{"compound": "CeHf2O6", "space_group": "#162", "system": "temperature: 300", "method": "Boltzmann equation in PET-OMat, on a structure that the potential relaxed and DFT didn't", "share of the lattice thermal conductivity that is tunnelling between modes at 300 K by the Boltzmann equation in a learned potential [%]": 4.78, "share of the heat-carrying phonons' scattering that is by four-phonon collisions at 300 K by the Boltzmann equation in a learned potential [%]": 3.7, "free path beyond which half of the heat is carried at 300 K by the Boltzmann equation in a learned potential [nm]": 29.6, "lattice thermal conductivity along a at 300 K by the Boltzmann equation in a learned potential [W/(m K)]": 7.49, "lattice thermal conductivity along b at 300 K by the Boltzmann equation in a learned potential [W/(m K)]": 7.49, "lattice thermal conductivity along c at 300 K by the Boltzmann equation in a learned potential [W/(m K)]": 6.21}
{"compound": "(100)-oriented Ag3Ga2InSe6 surface", "space_group": "#82", "method": "r2SCAN+rVV10", "remark": "perhaps lowered by a distortion", "surface energy [J/m2]": 0.74}
{"compound": "LiLuMg18Se16S4", "space_group": "P4/m", "method": "r2SCAN+rVV10", "density [g/cm³]": 4.21, "energy above competing phases [meV/atom]": 15, "cohesive energy [eV/atom]": 3.90}
{"compound": "AgCuHgZnBr6", "space_group": "P2", "method": "DD-r2SCANH with spin-orbit coupling", "excess of the least direct gap over the band gap by DD-r2SCANH [eV]": 0.00}
{"compound": "Ag6O12S", "space_group": "#216", "method": "r2SCAN", "net moment [μB/atom]": 0.00}
{"compound": "B4IrRh4Sr2", "space_group": "#69", "method": "r2SCAN", "calculated band gap [eV]": 0.00}
{"compound": "Dy4S7Sc", "space_group": "#12", "method": "r2SCAN+rVV10", "density [g/cm³]": 5.86, "energy above competing phases [meV/atom]": 4, "states at Fermi level [per eV per atom]": 0.12}
{"compound": "(11-20)-oriented AsGaSZn surface", "space_group": "#160", "method": "r2SCAN+rVV10", "ionization energy [eV]": 5.54}
{"compound": "Sb2Te", "space_group": "P-3m1", "system": "(12-31) surface", "method": "r2SCAN+rVV10", "surface energy [J/m2]": 0.39}
{"compound": "BaIn4Se7", "space_group": "#7", "method": "G0W0 with the Wannier-Mott model (from r2SCAN)", "remark": "with the binding by the Wannier-Mott model", "calculated optical gap by G0W0 and the Bethe-Salpeter equation [eV]": 2.57, "energy of the lowest direct exciton by G0W0 and the Bethe-Salpeter equation [eV]": 2.57}
{"compound": "GaMg3N", "space_group": "#221", "system": "spin-orbit: if heavy", "method": "phonons alone in r2SCAN, at 300 K", "phonon-limited resistivity at 300 K in r2SCAN, with any correction for spin-orbit coupling [μΩ cm]": 13.31, "mean free path of electrons at 300 K in r2SCAN, with any correction for spin-orbit coupling [nm]": 12.8}
{"compound": "CuFe2KO4", "space_group": "#187", "method": "r2SCAN+U", "density [g/cm³]": 4.82, "energy above competing phases [meV/atom]": 77}
{"compound": "Ca2Ge3O9Pb", "space_group": "#2", "system": "ISPIN = 1", "method": "r2SCAN", "volume [Å³/atom]": 14.2}
{"compound": "AlK4LiO4", "space_group": "#61", "method": "r2SCAN", "energy of formation [eV/atom]": -1.96}
{"compound": "Hf3N12Sc8Ta", "space_group": "#5", "method": "r2SCAN", "net moment [μB/atom]": 0.00}
{"compound": "Ni7Pd", "space_group": "#123", "method": "r2SCAN", "shear modulus [GPa]": 98, "Young's modulus [GPa]": 254}
{"compound": "Na2NiO4Pb", "space_group": "#15", "system": "temperature: 300", "method": "Boltzmann equation in r2SCAN+U", "mean width of the phonons, as a share of their frequency, in r2SCAN+U at 300 K [%]": 2.7, "share of the lattice thermal conductivity that is tunnelling between modes at 300 K by the Boltzmann equation in r2SCAN+U [%]": 9.57}
{"compound": "Mo2C8O2NCl2F2", "space_group": "Amm2", "method": "r2SCAN, for the best-conducting or the mean polarisation", "energy of the lowest plasmon for the best-conducting or the mean polarisation [eV]": 2.54}
{"compound": "Al3B10Mg3O", "space_group": "#160", "method": "r2SCAN", "volume [Å³/atom]": 8.9}
{"compound": "Se2SiY3", "space_group": "#71", "method": "phonons alone in PBEsol, at 300 K", "mean free path of electrons at 300 K [nm]": 11.6}
{"compound": "As2Hg4I4Zn", "space_group": "#82", "method": "HSE06", "calculated least direct gap [eV]": 1.73}
{"compound": "Bi2CaO6", "space_group": "#136", "system": "temperature: 300, grain: 50", "method": "Boltzmann equation in r2SCAN", "mean width of the phonons, as a share of their frequency, at 300 K by the Boltzmann equation in r2SCAN [%]": 1.92, "share of the lattice thermal conductivity that is tunnelling between modes at 300 K by the Boltzmann equation in r2SCAN [%]": 3.48}
{"compound": "GeTe2", "space_group": "#122", "method": "r2SCAN+rVV10", "density [g/cm³]": 5.36, "energy above competing phases [meV/atom]": 25, "cohesive energy [eV/atom]": 3.04}
{"compound": "Ca2LiN8", "space_group": "#123", "method": "r2SCAN", "volume [Å³/atom]": 12.4}
{"compound": "(131)-oriented Be4CuSc surface", "space_group": "#65", "method": "PBEsol", "surface energy [J/m2]": 2.29}
{"compound": "AcO6Ta2", "space_group": "#123", "method": "r2SCAN", "net moment [μB/atom]": 0.00}
{"compound": "CdIn", "space_group": "#63", "method": "r2SCAN", "ratio of the second-greatest to the greatest of the three principal plasma energies": 0.86, "share of sunlight that a flat surface absorbs [%]": 14, "transmittance of daylight through a film 10 nm thick [%]": 14, "plasmonic quality −ε1/ε2 at 633 nm": 1.44, "reflectance at 633 nm [%]": 83, "contrast of the reflectance between polarisations at 633 nm [points]": 3}
{"compound": "AsBa5K2Sb3", "space_group": "#63", "method": "r2SCAN", "bulk modulus [GPa]": 19}
{"compound": "Zn2Sn2As3P", "space_group": "C2", "method": "r2SCAN+rVV10", "shear modulus [GPa]": 38, "Young's modulus [GPa]": 95}
{"compound": "(001)-oriented Al4CuSb3Te2 surface", "space_group": "#119", "method": "r2SCAN", "surface energy [J/m2]": 0.30}
{"compound": "Y4SiSe3", "space_group": "R-3m", "system": "(01-18) surface", "method": "PBEsol", "work function [eV]": 3.20}
{"compound": "MgNbB4", "space_group": "Pmma", "method": "r2SCAN", "product of λ and the phonons' mean square energy in r2SCAN, with any correction for spin-orbit coupling [meV²]": 800, "logarithmic mean energy of the phonons that couple [meV]": 40.0}